Computed values

When cesium monosilicide (#15) is calculated with r2SCAN+rVV10, the ΔE_f is -0.2 eV/atom.

When CsIn2VS4 (I-42m) is calculated with DFT (PBE), the ΔE_f is -0.8 eV/atom.

We ran DFT (r2SCAN) on UNi4Si (#65) and found that its ΔE_f is -0.5 eV/atom.

When BaTiS3 (P63/mmc) is calculated with DFT (r2SCAN), the ΔE_f is -1.9 eV/atom.

When EuSc2Ge2 (I4/mmm) is calculated with DFT (PBE), the ΔE_f is -0.7 eV/atom.

When NaLa2RuO6 (P21/c) is calculated with DFT (r2SCAN), the ΔE_f is -2.7 eV/atom.

We ran DFT (PBE) on praseodymium oxyiodide (#129) and found that its ΔE_f is -2.6 eV/atom.

We ran r2SCAN+U+rVV10 on inverse trirutile Cr2WO6 (P42/mnm) and found that its ΔE_f is -2.3 eV/atom.

We ran DFT (r2SCAN) on Y2Re2Si2B (#139) and found that its ΔE_f is -0.6 eV/atom.

We ran DFT (r2SCAN) on K3InAs2 (#72) and found that its ΔE_f is -0.6 eV/atom.

We ran optB86b-vdW on IrSeI (#216) and found that its ΔE_f is -0.2 eV/atom.

We ran DFT (PBE) on Ni4BeAs (#11) and found that its ΔE_f is -0.3 eV/atom.

When Rb2LiYP2 (#115) is calculated with r2SCANh, the ΔE_f is -1.0 eV/atom.

When RbBi2F7 (#12) is calculated with r2SCAN+rVV10, the ΔE_f is -2.7 eV/atom.

When ScNi2Ge2 (#139) is calculated with DFT (r2SCAN), the ΔE_f is -0.6 eV/atom.

When Li2BaSiTe4 (#121) is calculated with DFT (PBE), the ΔE_f is -0.9 eV/atom.

We ran DFT (r2SCAN) on Ba3Ta2O8 (#166) and found that its ΔE_f is -3.2 eV/atom.

When InCrO3 (#62) is calculated with DFT (PBE), the ΔE_f is -1.7 eV/atom.

When IrBi2 (#14) is calculated with DFT (r2SCAN), the ΔE_f is -0.1 eV/atom.

When LiCoBeH6 (#216) is calculated with DFT (r2SCAN), the ΔE_f is -0.1 eV/atom.

When CsAg2F5 (#65) is calculated with DFT (r2SCAN), the ΔE_f is -1.8 eV/atom.

We ran r2SCAN+U on RbNi2F6 (#227) and found that its ΔE_f is -2.3 eV/atom.

We ran DFT (r2SCAN) on Cs3FeO3 (#189) and found that its ΔE_f is -1.4 eV/atom.

In experiments on Na2CO3 (α), the formation enthalpy is -1130.7 kJ/mol (298 K). We ran DFT (PBE) on soda ash (#59) and found that its ΔE_f is -1.7 eV/atom.